First-principles data

a Cu3Si(110) slab (space group Pm-3m) (terminated by half a layer of Cu over CuSi) was studied in r2SCAN, where its vertical relaxation of surface copper (negative towards the centre of the slab) equals -0.23 Å.
The random-alloy phase of CoxZn1−xPt (x = 0.75) (space group P4/mmm) was studied in r2SCAN, where its formation enthalpy equals -0.2 eV/atom.
Within r2SCAN+U, NiCr2O4 (space group Ima2) is found to have an E_above_hull of 22 meV per atom and a crystal density of 5.21 g/cm³. When NiCr2O4 (spinel, Fd-3m) is measured, the density is 5.27 g/cm³.
a huntite-type LaFe3(BO3)4(10-11) slab (terminated by O over O and Fe, from the bulk band edges) was studied in HSE06, where its ionization potential equals 8.1 eV.